Relaxed structures from a DFT study of the etch step (*N)2SiF2 + HCl(g) → (*N)SiClF2 + *NH (HCl breaking the Si-N back bond; once the site has reacted with 1 HF) on amorphous Si3N4 with 4.3 NH2 and 4.3 NH per nm²

They can include metastable forms, forms that only their symmetry keeps from distorting, and reference structures, such as a clean host or a free molecule. Many lattices were held, and may come from another functional. Learned potentials proposed many of the starting structures, and made any amorphous part.

A slab (1 Cl, 2 F, 28 H, 45 N and 31 Si atoms), relaxed in r2SCAN+rVV10 with the first 39 atoms held:
107
Lattice="10.7284 0 0 0.5929 10.8538 0 0 0 25" pbc="T T F"
H 2.188 4.547 6
H 5.754 2.33 6.18
H 10.494 4.261 6.169
H 3.997 7.335 6.398
H 6.981 8.052 6.418
H 3.483 2.948 6.589
H 6.258 10.457 6.727
H 5.228 4.859 6.786
Si 1.007 4.577 6.898
H 1.956 8.568 7.009
H 10.335 1.802 7.179
N 3.734 6.919 7.282
Si 5.192 1.868 7.478
N 3.711 2.662 7.536
N 8.811 6.255 7.483
H 2.967 10.382 7.474
N 5.474 0.144 7.553
H 8.732 0.884 7.606
H 11.187 8.916 7.608
N 0.959 6.191 7.706
Si 7.428 7.49 7.714
N 8.138 0.096 7.828
Si 4.791 5.75 7.882
Si 2.231 7.385 7.867
N 10.335 8.554 8.019
N 1.193 3.546 8.275
Si 10.277 6.88 8.401
N 3.258 10.443 8.433
Si 10.619 2.415 8.501
N 6.178 6.616 8.522
Si 6.697 0.455 8.707
N 6.376 2.136 8.839
Si 2.889 3.427 8.774
Si 9.291 9.658 8.783
Si 8.696 4.95 8.914
N 7.897 8.588 8.904
N 9.094 3.269 8.985
N 3.942 4.813 9.137
N 2.371 7.853 9.543
Si 2.251 0.792 9.637
N 0.535 1.149 9.571
Si 3.49 9.249 9.626
Si 7.467 3.05 9.829
N 9.807 5.972 9.787
N 7.272 4.753 9.864
N 3.062 2.262 10.001
N 4.996 8.633 9.986
Si 6.661 8.913 10.044
Si 6.441 6.202 10.209
N 9.652 10.444 10.295
N 7.108 10.533 10.348
Si 3.927 5.079 10.832
Si 10.472 0.309 10.873
N 3.428 10.55 10.852
Si 1.994 7.041 11.123
N 7.076 7.578 11.094
N 5.028 6.273 11.235
N 2.308 5.31 11.324
Si 10.08 5.772 11.442
N 7.698 2.574 11.465
Si 8.44 10.336 11.52
Si 3.663 2.44 11.615
N 4.655 3.779 11.584
Si 4.735 7.922 11.588
N 1 9.812 11.672
N 10.534 4.124 11.794
N 0.41 7.106 11.755
N 10.118 1.383 12.137
N 3.074 8.015 12.125
Si 4.588 10.671 12.14
N 4.812 1.281 12.168
Si 9.328 2.886 12.257
Si 1.444 4.13 12.427
N 9.003 8.88 12.409
Si 6.471 1.823 12.548
H 5.102 3.991 12.475
N 8.769 6.032 12.51
Si 7.964 7.515 12.546
Si 10.692 8.628 12.451
N 5.385 9.229 12.524
N 2.274 2.585 12.635
Si 2.219 9.415 12.799
N 7.346 0.391 12.87
H 10.325 1.004 13.052
H 8.651 5.353 13.258
H 5.886 9.06 13.396
N 3.299 10.737 13.462
H 8.05 10.817 13.776
N 6.209 2.879 13.857
N 9.04 3.315 13.912
N 0.968 8.868 13.871
N 1.335 4.769 14.027
N 7.077 7.64 14.034
H 0.972 5.711 14.114
Si 2.248 1.597 14.166
H 6.947 3.473 14.206
H 9.911 3.642 14.33
H 6.49 6.855 14.296
H 3.66 10.35 14.35
F 0.718 1.88 14.53
H 8.671 2.586 14.513
H 5.449 2.723 14.503
H 2.143 4.662 14.628
H 1.088 8.241 14.654
F 3.464 2.444 14.823
H 7.636 7.906 14.836
Cl 2.32 0.419 16.171

A slab (1 Cl, 2 F, 28 H, 45 N and 31 Si atoms), relaxed in r2SCAN+rVV10 with the first 39 atoms held:
107
Lattice="10.7284 0 0 0.5929 10.8538 0 0 0 25" pbc="T T F"
H 2.188 4.547 6
H 5.754 2.33 6.18
H 10.494 4.261 6.169
H 3.997 7.335 6.398
H 6.981 8.052 6.418
H 3.483 2.948 6.589
H 6.258 10.457 6.727
H 5.228 4.859 6.786
Si 1.007 4.577 6.898
H 1.956 8.568 7.009
H 10.335 1.802 7.179
N 3.734 6.919 7.282
Si 5.192 1.868 7.478
N 3.711 2.662 7.536
N 8.811 6.255 7.483
H 2.967 10.382 7.474
N 5.474 0.144 7.553
H 8.732 0.884 7.606
H 11.187 8.916 7.608
N 0.959 6.191 7.706
Si 7.428 7.49 7.714
N 8.138 0.096 7.828
Si 4.791 5.75 7.882
Si 2.231 7.385 7.867
N 10.335 8.554 8.019
N 1.193 3.546 8.275
Si 10.277 6.88 8.401
N 3.258 10.443 8.433
Si 10.619 2.415 8.501
N 6.178 6.616 8.522
Si 6.697 0.455 8.707
N 6.376 2.136 8.839
Si 2.889 3.427 8.774
Si 9.291 9.658 8.783
Si 8.696 4.95 8.914
N 7.897 8.588 8.904
N 9.094 3.269 8.985
N 3.942 4.813 9.137
N 2.371 7.853 9.543
N 0.527 1.127 9.566
Si 3.497 9.259 9.632
Si 2.244 0.785 9.654
Si 7.474 3.044 9.826
N 9.803 5.962 9.773
N 7.278 4.745 9.873
N 4.996 8.621 9.978
N 2.999 2.292 10.064
Si 6.662 8.911 10.061
Si 6.454 6.202 10.203
N 9.667 10.432 10.315
N 7.121 10.535 10.344
Si 3.956 5.088 10.821
Si 10.505 0.271 10.9
N 3.42 10.548 10.857
Si 1.984 7.068 11.091
N 7.129 7.55 11.062
N 5.05 6.278 11.241
N 2.332 5.35 11.296
Si 10.055 5.782 11.421
N 7.724 2.537 11.457
N 4.73 3.776 11.525
Si 8.441 10.327 11.524
Si 3.697 2.468 11.639
Si 4.711 7.925 11.582
N 0.388 7.109 11.692
N 0.993 9.778 11.744
N 10.532 4.13 11.767
N 3.061 7.964 12.128
N 4.769 1.261 12.208
N 10.219 1.394 12.153
Si 9.359 2.857 12.236
Si 4.491 10.641 12.243
H 5.165 4.008 12.418
Si 1.421 4.318 12.389
N 8.976 8.873 12.439
Si 6.458 1.797 12.535
N 8.797 6.042 12.545
Si 10.666 8.595 12.46
N 5.456 9.226 12.453
Si 7.94 7.505 12.55
N 2.425 2.928 12.802
N 7.381 0.405 12.884
Si 2.202 9.319 12.89
H 10.535 1.057 13.055
H 8.591 5.307 13.214
H 5.781 9.03 13.399
N 3.257 10.523 13.471
H 7.914 10.727 13.74
N 6.219 2.908 13.819
N 9.062 3.271 13.9
N 0.921 8.715 13.911
N 1.141 5.012 13.954
H 11.014 5.545 14.046
N 7.022 7.559 14.029
H 7 3.474 14.125
H 6.448 6.748 14.233
H 9.916 3.59 14.349
H 1.895 5.497 14.422
H 8.682 2.52 14.467
Si 2.625 2.715 14.475
H 3.502 10.514 14.452
H 5.59 2.664 14.569
H 1.044 7.946 14.556
H 7.582 7.769 14.848
F 3.776 1.675 14.858
F 3.232 3.986 15.228
Cl 1.033 2.021 15.537

A slab (1 Cl, 2 F, 28 H, 45 N and 31 Si atoms), relaxed in r2SCAN+rVV10 with the first 39 atoms held:
107
Lattice="10.7284 0 0 0.5929 10.8538 0 0 0 25" pbc="T T F"
H 2.188 4.547 6
H 5.754 2.33 6.18
H 10.494 4.261 6.169
H 3.997 7.335 6.398
H 6.981 8.052 6.418
H 3.483 2.948 6.589
H 6.258 10.457 6.727
H 5.228 4.859 6.786
Si 1.007 4.577 6.898
H 1.956 8.568 7.009
H 10.335 1.802 7.179
N 3.734 6.919 7.282
Si 5.192 1.868 7.478
N 3.711 2.662 7.536
N 8.811 6.255 7.483
H 2.967 10.382 7.474
N 5.474 0.144 7.553
H 8.732 0.884 7.606
H 11.187 8.916 7.608
N 0.959 6.191 7.706
Si 7.428 7.49 7.714
N 8.138 0.096 7.828
Si 4.791 5.75 7.882
Si 2.231 7.385 7.867
N 10.335 8.554 8.019
N 1.193 3.546 8.275
Si 10.277 6.88 8.401
N 3.258 10.443 8.433
Si 10.619 2.415 8.501
N 6.178 6.616 8.522
Si 6.697 0.455 8.707
N 6.376 2.136 8.839
Si 2.889 3.427 8.774
Si 9.291 9.658 8.783
Si 8.696 4.95 8.914
N 7.897 8.588 8.904
N 9.094 3.269 8.985
N 3.942 4.813 9.137
N 2.371 7.853 9.543
Si 2.248 0.786 9.648
N 0.532 1.132 9.573
Si 3.493 9.258 9.631
Si 7.467 3.046 9.834
N 9.796 5.975 9.779
N 7.278 4.748 9.874
N 3.047 2.266 10.017
N 4.993 8.623 9.977
Si 6.659 8.916 10.054
Si 6.449 6.201 10.205
N 9.664 10.431 10.316
N 7.116 10.539 10.346
Si 3.945 5.078 10.825
Si 10.495 0.28 10.9
N 3.418 10.547 10.864
Si 1.979 7.053 11.09
N 7.103 7.564 11.073
N 5.043 6.269 11.241
N 2.313 5.338 11.287
Si 10.039 5.79 11.432
N 7.699 2.544 11.473
N 4.718 3.764 11.529
Si 8.436 10.335 11.529
Si 3.681 2.453 11.613
Si 4.721 7.918 11.577
N 0.389 7.106 11.72
N 0.997 9.788 11.75
N 10.495 4.147 11.781
N 3.067 7.959 12.122
N 10.153 1.381 12.157
Si 4.492 10.642 12.241
N 4.742 1.264 12.251
Si 9.332 2.865 12.255
H 5.143 3.994 12.428
Si 1.403 4.261 12.373
N 8.976 8.88 12.439
N 8.767 6.051 12.539
Si 10.664 8.604 12.467
N 5.428 9.224 12.468
Si 6.439 1.796 12.557
N 2.303 2.806 12.592
Si 7.93 7.52 12.555
N 7.347 0.394 12.886
Si 2.209 9.292 12.871
H 10.664 1.163 13.005
H 8.615 5.345 13.251
H 5.765 9.032 13.412
N 3.278 10.472 13.535
H 2.39 2.617 13.584
H 7.954 10.749 13.763
N 6.185 2.877 13.864
N 9.072 3.258 13.931
N 0.932 8.73 13.915
N 1.237 4.848 14
N 7.021 7.585 14.039
H 0.629 5.651 14.113
H 6.965 3.403 14.236
H 6.453 6.769 14.242
H 9.929 3.625 14.343
H 8.75 2.488 14.508
H 2.092 5.019 14.517
H 5.492 2.633 14.557
H 1.057 7.978 14.58
H 7.594 7.783 14.851
Si 2.439 0.309 15.024
F 1.054 1.075 15.135
F 3.531 1.44 15.282
Cl 3.117 9.899 16.607

A slab (1 Cl, 2 F, 28 H, 45 N and 31 Si atoms), relaxed in r2SCAN+rVV10 with the first 39 atoms held:
107
Lattice="10.7284 0 0 0.5929 10.8538 0 0 0 25" pbc="T T F"
H 2.188 4.547 6
H 5.754 2.33 6.18
H 10.494 4.261 6.169
H 3.997 7.335 6.398
H 6.981 8.052 6.418
H 3.483 2.948 6.589
H 6.258 10.457 6.727
H 5.228 4.859 6.786
Si 1.007 4.577 6.898
H 1.956 8.568 7.009
H 10.335 1.802 7.179
N 3.734 6.919 7.282
Si 5.192 1.868 7.478
N 3.711 2.662 7.536
N 8.811 6.255 7.483
H 2.967 10.382 7.474
N 5.474 0.144 7.553
H 8.732 0.884 7.606
H 11.187 8.916 7.608
N 0.959 6.191 7.706
Si 7.428 7.49 7.714
N 8.138 0.096 7.828
Si 4.791 5.75 7.882
Si 2.231 7.385 7.867
N 10.335 8.554 8.019
N 1.193 3.546 8.275
Si 10.277 6.88 8.401
N 3.258 10.443 8.433
Si 10.619 2.415 8.501
N 6.178 6.616 8.522
Si 6.697 0.455 8.707
N 6.376 2.136 8.839
Si 2.889 3.427 8.774
Si 9.291 9.658 8.783
Si 8.696 4.95 8.914
N 7.897 8.588 8.904
N 9.094 3.269 8.985
N 3.942 4.813 9.137
N 2.371 7.853 9.543
Si 2.262 0.788 9.639
N 0.54 1.15 9.589
Si 3.487 9.258 9.634
Si 7.47 3.045 9.831
N 9.794 5.98 9.781
N 7.274 4.746 9.869
N 3.091 2.244 9.988
N 4.989 8.629 9.98
Si 6.655 8.911 10.051
Si 6.444 6.199 10.206
N 9.665 10.444 10.316
N 7.113 10.533 10.343
Si 3.921 5.091 10.827
Si 10.502 0.289 10.901
N 3.41 10.55 10.864
Si 1.969 7.067 11.098
N 7.099 7.562 11.071
N 5.034 6.273 11.234
N 2.294 5.357 11.283
Si 10.033 5.791 11.434
N 7.698 2.556 11.472
Si 8.429 10.337 11.518
Si 3.648 2.443 11.62
N 4.629 3.788 11.605
Si 4.714 7.92 11.58
N 11.109 7.11 11.737
N 10.496 4.151 11.775
N 0.982 9.791 11.752
N 3.058 7.978 12.126
N 4.752 1.263 12.225
N 10.228 1.417 12.17
Si 4.499 10.645 12.232
Si 9.338 2.887 12.254
Si 1.41 4.271 12.384
N 8.964 8.885 12.438
H 5.074 4.007 12.494
N 8.743 6.042 12.525
Si 10.653 8.608 12.477
N 5.432 9.225 12.47
Si 6.439 1.81 12.551
N 2.248 2.777 12.566
Si 7.921 7.517 12.556
H 1.561 2.029 12.672
N 7.39 0.425 12.884
Si 2.202 9.319 12.88
H 10.158 0.927 13.057
H 8.654 5.372 13.282
H 5.743 9.025 13.42
N 3.279 10.505 13.522
H 7.878 10.723 13.722
N 6.174 2.883 13.859
N 9.068 3.274 13.926
N 0.921 8.76 13.923
N 1.256 4.883 13.997
N 7.022 7.589 14.043
H 0.96 5.845 14.101
H 6.943 3.421 14.234
H 9.919 3.665 14.333
H 6.498 6.757 14.292
H 8.726 2.53 14.523
H 5.476 2.633 14.546
H 2.036 4.695 14.613
H 1.033 8.056 14.64
H 7.565 7.881 14.847
Si 2.651 0.22 15.089
F 3.937 1.106 15.373
Cl 1.033 1.341 15.583
F 3.295 9.903 16.154

A slab (1 Cl, 2 F, 28 H, 45 N and 31 Si atoms), relaxed in r2SCAN+rVV10 with the first 39 atoms held:
107
Lattice="10.7284 0 0 0.5929 10.8538 0 0 0 25" pbc="T T F"
H 2.188 4.547 6
H 5.754 2.33 6.18
H 10.494 4.261 6.169
H 3.997 7.335 6.398
H 6.981 8.052 6.418
H 3.483 2.948 6.589
H 6.258 10.457 6.727
H 5.228 4.859 6.786
Si 1.007 4.577 6.898
H 1.956 8.568 7.009
H 10.335 1.802 7.179
N 3.734 6.919 7.282
Si 5.192 1.868 7.478
N 3.711 2.662 7.536
N 8.811 6.255 7.483
H 2.967 10.382 7.474
N 5.474 0.144 7.553
H 8.732 0.884 7.606
H 11.187 8.916 7.608
N 0.959 6.191 7.706
Si 7.428 7.49 7.714
N 8.138 0.096 7.828
Si 4.791 5.75 7.882
Si 2.231 7.385 7.867
N 10.335 8.554 8.019
N 1.193 3.546 8.275
Si 10.277 6.88 8.401
N 3.258 10.443 8.433
Si 10.619 2.415 8.501
N 6.178 6.616 8.522
Si 6.697 0.455 8.707
N 6.376 2.136 8.839
Si 2.889 3.427 8.774
Si 9.291 9.658 8.783
Si 8.696 4.95 8.914
N 7.897 8.588 8.904
N 9.094 3.269 8.985
N 3.942 4.813 9.137
N 2.371 7.853 9.543
Si 2.261 0.789 9.64
N 0.54 1.151 9.59
Si 3.487 9.258 9.634
Si 7.471 3.045 9.829
N 9.795 5.978 9.78
N 7.273 4.745 9.867
N 3.091 2.245 9.989
N 4.989 8.629 9.982
Si 6.656 8.909 10.052
Si 6.445 6.198 10.205
N 9.664 10.445 10.317
N 7.11 10.533 10.343
Si 3.922 5.09 10.827
Si 10.502 0.289 10.902
N 3.409 10.552 10.867
Si 1.969 7.066 11.099
N 7.104 7.559 11.067
N 5.034 6.272 11.234
N 2.295 5.356 11.284
Si 10.031 5.789 11.432
N 7.702 2.554 11.47
Si 8.427 10.34 11.518
Si 3.647 2.444 11.622
N 4.633 3.785 11.598
Si 4.713 7.918 11.581
N 11.106 7.109 11.736
N 0.985 9.789 11.748
N 10.496 4.15 11.775
N 3.057 7.976 12.128
N 4.75 1.265 12.235
N 10.23 1.414 12.174
Si 4.504 10.64 12.228
Si 9.341 2.886 12.255
Si 1.41 4.272 12.386
N 8.958 8.887 12.437
Si 6.441 1.814 12.548
H 5.076 4.006 12.489
N 8.736 6.035 12.519
Si 10.648 8.609 12.473
N 5.441 9.222 12.466
N 2.254 2.786 12.572
Si 7.92 7.515 12.556
H 1.592 2.03 12.744
N 7.391 0.43 12.886
Si 2.199 9.318 12.884
H 10.13 0.913 13.052
H 8.677 5.384 13.294
H 5.727 9.023 13.423
N 3.291 10.486 13.534
H 7.85 10.718 13.714
N 6.19 2.913 13.841
N 9.078 3.269 13.929
N 0.908 8.769 13.917
N 1.25 4.884 13.998
N 7.027 7.574 14.044
H 0.942 5.843 14.102
H 6.977 3.444 14.191
H 9.929 3.66 14.335
H 6.585 6.716 14.352
H 8.732 2.528 14.528
H 5.527 2.661 14.56
H 2.034 4.706 14.613
H 1.01 8.093 14.661
H 7.501 8.006 14.826
Si 2.859 0.008 15.149
F 2.18 1.372 15.562
Cl 4.823 0.166 15.708
F 2.823 9.765 16.097

A slab (1 Cl, 2 F, 28 H, 45 N and 31 Si atoms), relaxed in r2SCAN+rVV10 with the first 39 atoms held:
107
Lattice="10.7284 0 0 0.5929 10.8538 0 0 0 25" pbc="T T F"
H 2.188 4.547 6
H 5.754 2.33 6.18
H 10.494 4.26 6.169
H 3.997 7.335 6.398
H 6.981 8.052 6.418
H 3.483 2.948 6.589
H 6.258 10.457 6.727
H 5.228 4.858 6.786
Si 1.007 4.578 6.898
H 1.956 8.568 7.009
H 10.335 1.802 7.178
N 3.734 6.919 7.282
Si 5.192 1.868 7.478
N 3.711 2.662 7.536
N 8.811 6.255 7.483
H 2.967 10.382 7.474
N 5.474 0.144 7.553
H 8.732 0.884 7.606
H 11.187 8.916 7.608
N 0.959 6.191 7.706
Si 7.428 7.49 7.714
N 8.138 0.096 7.828
Si 4.791 5.75 7.882
Si 2.231 7.385 7.867
N 10.335 8.554 8.019
N 1.193 3.546 8.276
Si 10.277 6.88 8.401
N 3.258 10.443 8.433
Si 10.619 2.415 8.501
N 6.178 6.616 8.522
Si 6.696 0.455 8.708
N 6.376 2.136 8.84
Si 2.89 3.427 8.774
Si 9.291 9.658 8.783
Si 8.696 4.95 8.914
N 7.897 8.588 8.904
N 9.094 3.269 8.985
N 3.942 4.813 9.137
N 2.371 7.853 9.543
Si 2.261 0.788 9.638
N 0.54 1.15 9.589
Si 3.487 9.259 9.633
Si 7.47 3.045 9.83
N 9.794 5.98 9.781
N 7.273 4.746 9.867
N 3.091 2.244 9.988
N 4.989 8.629 9.98
Si 6.655 8.911 10.05
Si 6.444 6.199 10.205
N 9.665 10.441 10.316
N 7.113 10.533 10.343
Si 3.921 5.092 10.827
Si 10.501 0.287 10.901
N 3.409 10.55 10.864
Si 1.969 7.068 11.097
N 7.1 7.562 11.07
N 5.034 6.273 11.234
N 2.293 5.358 11.277
Si 10.033 5.79 11.434
N 7.698 2.556 11.472
Si 8.429 10.335 11.518
Si 3.645 2.443 11.621
N 4.624 3.789 11.608
Si 4.714 7.92 11.58
N 11.109 7.108 11.739
N 10.498 4.151 11.775
N 0.982 9.79 11.752
N 3.057 7.978 12.125
N 4.752 1.263 12.223
N 10.228 1.416 12.169
Si 4.498 10.645 12.232
Si 9.338 2.887 12.253
Si 1.413 4.273 12.382
N 8.964 8.883 12.438
Si 6.439 1.808 12.549
H 5.075 4.007 12.495
N 8.74 6.039 12.521
Si 10.653 8.607 12.478
N 5.431 9.225 12.471
H 1.542 2.029 12.642
N 2.24 2.773 12.562
Si 7.921 7.516 12.556
N 7.389 0.423 12.882
Si 2.202 9.319 12.881
H 10.161 0.929 13.059
H 8.655 5.371 13.28
H 5.74 9.026 13.422
N 3.277 10.507 13.521
H 7.886 10.726 13.725
N 6.173 2.879 13.859
N 9.067 3.277 13.924
N 0.92 8.762 13.923
N 1.272 4.892 13.992
N 7.024 7.586 14.044
H 0.999 5.861 14.095
H 6.939 3.423 14.233
H 9.917 3.666 14.334
H 6.495 6.758 14.291
H 8.719 2.536 14.523
H 5.47 2.635 14.542
H 2.046 4.684 14.61
H 1.028 8.064 14.646
H 7.572 7.871 14.847
Si 2.626 0.242 15.079
F 3.889 1.16 15.361
Cl 0.977 1.33 15.55
F 3.287 9.939 16.159

A slab (1 Cl, 2 F, 28 H, 45 N and 31 Si atoms), relaxed in r2SCAN+rVV10 with the first 39 atoms held:
107
Lattice="10.7284 0 0 0.5929 10.8538 0 0 0 25" pbc="T T F"
H 2.188 4.547 6
H 5.754 2.33 6.18
H 10.494 4.261 6.169
H 3.997 7.335 6.398
H 6.981 8.052 6.418
H 3.483 2.948 6.589
H 6.258 10.457 6.727
H 5.228 4.859 6.786
Si 1.007 4.577 6.898
H 1.956 8.568 7.009
H 10.335 1.802 7.179
N 3.734 6.919 7.282
Si 5.192 1.868 7.478
N 3.711 2.662 7.536
N 8.811 6.255 7.483
H 2.967 10.382 7.474
N 5.474 0.144 7.553
H 8.732 0.884 7.606
H 11.187 8.916 7.608
N 0.959 6.191 7.706
Si 7.428 7.49 7.714
N 8.138 0.096 7.828
Si 4.791 5.75 7.882
Si 2.231 7.385 7.867
N 10.335 8.554 8.019
N 1.193 3.546 8.275
Si 10.277 6.88 8.401
N 3.258 10.443 8.433
Si 10.619 2.415 8.501
N 6.178 6.616 8.522
Si 6.697 0.455 8.707
N 6.376 2.136 8.839
Si 2.889 3.427 8.774
Si 9.291 9.658 8.783
Si 8.696 4.95 8.914
N 7.897 8.588 8.904
N 9.094 3.269 8.985
N 3.942 4.813 9.137
N 2.371 7.853 9.543
Si 2.247 0.777 9.64
N 0.537 1.146 9.572
Si 3.503 9.25 9.628
Si 7.474 3.049 9.839
N 9.808 5.967 9.777
N 7.274 4.751 9.867
N 3.019 2.281 10.047
N 5.001 8.63 9.994
Si 6.661 8.905 10.055
Si 6.444 6.208 10.208
N 9.666 10.443 10.305
N 7.121 10.526 10.345
Si 3.949 5.095 10.829
N 3.451 10.555 10.824
Si 10.497 0.293 10.888
Si 2.003 7.083 11.128
N 7.101 7.563 11.083
N 5.026 6.296 11.213
N 2.34 5.345 11.35
Si 10.07 5.784 11.427
Si 3.815 2.443 11.547
N 7.728 2.562 11.477
N 4.76 3.798 11.544
Si 8.445 10.286 11.513
Si 4.719 7.932 11.611
N 0.41 7.1 11.733
N 0.983 9.795 11.717
N 10.564 4.124 11.761
N 3.063 8.045 12.132
N 4.829 1.245 12.176
N 10.275 1.429 12.157
Si 4.52 10.653 12.201
Si 9.366 2.884 12.256
N 8.992 8.84 12.417
H 5.018 4.115 12.491
Si 1.407 4.319 12.451
N 8.786 6.015 12.519
Si 10.683 8.601 12.469
N 5.4 9.237 12.521
Si 6.522 1.783 12.573
Si 7.936 7.48 12.567
N 7.432 0.374 12.863
N 2.528 2.837 12.85
Si 2.2 9.417 12.879
H 10.134 0.927 13.03
H 8.646 5.296 13.228
H 5.79 9.045 13.445
N 3.207 10.751 13.404
H 3.154 3.427 13.485
H 8.067 10.761 13.757
N 9.061 3.318 13.888
N 0.941 8.809 13.909
Si 2.25 1.431 13.999
N 6.305 2.695 13.989
N 6.999 7.543 14.012
H 6.618 3.654 14.053
N 1.18 4.84 14.058
H 0.411 5.476 14.223
H 6.303 6.812 14.174
H 8.39 2.798 14.442
H 9.912 3.487 14.416
Cl 4.32 5.129 14.42
H 5.421 2.633 14.478
H 2.018 5.129 14.565
H 1.09 8.099 14.614
F 0.842 1.531 14.696
H 7.516 7.7 14.869
F 3.309 1.816 15.113

A slab (1 Cl, 2 F, 28 H, 45 N and 31 Si atoms), relaxed in r2SCAN+rVV10 with the first 39 atoms held:
107
Lattice="10.7284 0 0 0.5929 10.8538 0 0 0 25" pbc="T T F"
H 2.188 4.547 6
H 5.754 2.33 6.18
H 10.494 4.261 6.169
H 3.997 7.335 6.398
H 6.981 8.052 6.418
H 3.483 2.948 6.589
H 6.258 10.457 6.727
H 5.228 4.859 6.786
Si 1.007 4.577 6.898
H 1.956 8.568 7.009
H 10.335 1.802 7.179
N 3.734 6.919 7.282
Si 5.192 1.868 7.478
N 3.711 2.662 7.536
N 8.811 6.255 7.483
H 2.967 10.382 7.474
N 5.474 0.144 7.553
H 8.732 0.884 7.606
H 11.187 8.916 7.608
N 0.959 6.191 7.706
Si 7.428 7.49 7.714
N 8.138 0.096 7.828
Si 4.791 5.75 7.882
Si 2.231 7.385 7.867
N 10.335 8.554 8.019
N 1.193 3.546 8.275
Si 10.277 6.88 8.401
N 3.258 10.443 8.433
Si 10.619 2.415 8.501
N 6.178 6.616 8.522
Si 6.697 0.455 8.707
N 6.376 2.136 8.839
Si 2.889 3.427 8.774
Si 9.291 9.658 8.783
Si 8.696 4.95 8.914
N 7.897 8.588 8.904
N 9.094 3.269 8.985
N 3.942 4.813 9.137
N 2.371 7.853 9.543
N 0.53 1.121 9.541
Si 2.241 0.776 9.641
Si 3.506 9.258 9.632
Si 7.475 3.049 9.827
N 9.811 5.961 9.783
N 7.268 4.748 9.859
N 5.002 8.623 9.993
N 2.985 2.289 10.056
Si 6.666 8.908 10.06
Si 6.448 6.208 10.209
N 9.664 10.424 10.304
N 7.125 10.53 10.346
Si 3.928 5.112 10.824
N 3.45 10.558 10.832
Si 10.497 0.278 10.87
Si 1.983 7.101 11.117
N 7.121 7.557 11.07
N 5.035 6.289 11.241
N 2.307 5.362 11.295
Si 10.064 5.791 11.439
N 7.716 2.57 11.465
Si 8.446 10.319 11.521
Si 3.74 2.422 11.583
N 4.644 3.806 11.59
Si 4.708 7.938 11.604
N 0.393 7.116 11.741
N 0.989 9.798 11.73
N 10.563 4.147 11.823
N 4.826 1.25 12.139
N 10.225 1.43 12.081
N 3.057 8.029 12.147
Si 9.362 2.878 12.244
Si 4.51 10.655 12.236
H 5.164 4 12.446
Si 1.442 4.336 12.447
N 8.98 8.871 12.439
Si 6.488 1.803 12.542
N 8.744 6.004 12.498
Si 10.676 8.621 12.483
N 5.431 9.231 12.5
Si 7.943 7.498 12.556
N 7.422 0.417 12.879
N 2.433 2.776 12.893
Si 2.206 9.432 12.909
H 10.34 1.009 12.996
H 8.725 5.389 13.305
H 3.057 3.318 13.515
H 5.71 9.039 13.459
N 3.253 10.696 13.452
H 7.969 10.747 13.742
N 6.195 2.895 13.827
N 9.087 3.211 13.926
N 0.932 8.799 13.914
N 1.588 5.115 13.951
H 1.512 6.12 13.997
N 7.057 7.552 14.042
Si 2.247 1.365 14.245
H 6.974 3.428 14.193
H 6.583 6.708 14.34
F 0.683 0.924 14.41
H 9.927 3.543 14.392
H 8.727 2.438 14.475
H 5.524 2.624 14.534
H 1.017 8.175 14.703
F 3.803 1.544 14.759
H 1.506 4.646 14.844
H 7.542 7.96 14.831
Cl 1.776 2.668 15.988

A slab (1 Cl, 2 F, 28 H, 45 N and 31 Si atoms), relaxed in r2SCAN+rVV10 with the first 39 atoms held:
107
Lattice="10.7284 0 0 0.5929 10.8538 0 0 0 25" pbc="T T F"
H 2.188 4.547 6
H 5.754 2.33 6.18
H 10.494 4.261 6.169
H 3.997 7.335 6.398
H 6.981 8.052 6.418
H 3.483 2.948 6.589
H 6.258 10.457 6.727
H 5.228 4.859 6.786
Si 1.007 4.577 6.898
H 1.956 8.568 7.009
H 10.335 1.802 7.179
N 3.734 6.919 7.282
Si 5.192 1.868 7.478
N 3.711 2.662 7.536
N 8.811 6.255 7.483
H 2.967 10.382 7.474
N 5.474 0.144 7.553
H 8.732 0.884 7.606
H 11.187 8.916 7.608
N 0.959 6.191 7.706
Si 7.428 7.49 7.714
N 8.138 0.096 7.828
Si 4.791 5.75 7.882
Si 2.231 7.385 7.867
N 10.335 8.554 8.019
N 1.193 3.546 8.275
Si 10.277 6.88 8.401
N 3.258 10.443 8.433
Si 10.619 2.415 8.501
N 6.178 6.616 8.522
Si 6.697 0.455 8.707
N 6.376 2.136 8.839
Si 2.889 3.427 8.774
Si 9.291 9.658 8.783
Si 8.696 4.95 8.914
N 7.897 8.588 8.904
N 9.094 3.269 8.985
N 3.942 4.813 9.137
N 2.371 7.853 9.543
Si 2.262 0.788 9.639
N 0.54 1.15 9.59
Si 3.487 9.258 9.634
Si 7.47 3.045 9.831
N 9.794 5.979 9.781
N 7.273 4.746 9.868
N 3.091 2.244 9.988
N 4.989 8.628 9.981
Si 6.655 8.911 10.05
Si 6.444 6.199 10.205
N 9.665 10.443 10.316
N 7.112 10.533 10.343
Si 3.923 5.091 10.828
Si 10.501 0.289 10.902
N 3.41 10.55 10.865
Si 1.97 7.067 11.098
N 7.1 7.562 11.07
N 5.034 6.273 11.235
N 2.296 5.357 11.284
Si 10.034 5.79 11.434
N 7.699 2.556 11.472
Si 8.429 10.335 11.518
Si 3.65 2.443 11.62
N 4.632 3.787 11.603
Si 4.714 7.921 11.58
N 11.109 7.109 11.737
N 10.498 4.15 11.774
N 0.982 9.791 11.752
N 3.058 7.978 12.126
N 4.753 1.262 12.225
N 10.229 1.417 12.17
Si 4.499 10.644 12.232
Si 9.339 2.887 12.254
Si 1.412 4.271 12.385
N 8.963 8.883 12.438
H 5.078 4.006 12.492
N 8.745 6.041 12.525
Si 10.653 8.607 12.476
N 5.432 9.225 12.471
Si 6.44 1.809 12.551
N 2.25 2.778 12.568
Si 7.921 7.515 12.555
H 1.563 2.029 12.675
N 7.392 0.424 12.884
Si 2.202 9.32 12.881
H 10.158 0.928 13.058
H 8.652 5.369 13.279
H 5.744 9.026 13.422
N 3.278 10.505 13.522
H 7.885 10.723 13.724
N 6.176 2.882 13.859
N 9.07 3.277 13.925
N 0.919 8.762 13.923
N 1.255 4.881 13.997
N 7.018 7.583 14.041
H 0.944 5.839 14.101
H 6.945 3.424 14.23
H 9.923 3.666 14.331
H 6.473 6.759 14.274
H 8.726 2.535 14.525
H 5.478 2.636 14.546
H 2.039 4.704 14.612
H 1.031 8.056 14.638
H 7.566 7.844 14.851
Si 2.656 0.216 15.091
F 3.945 1.098 15.372
Cl 1.042 1.339 15.593
F 3.303 9.896 16.153
